Calculated properties

LDA (VWN) gives CsRbAu2H6 [I-4m2] (remark: doubtful: it includes the strain energy of another functional's geometry) a ΔH_mix relative to CsAuH3 (I4/mmm) and RbAuH3 (I4/mmm) of 5.958 meV atom⁻¹.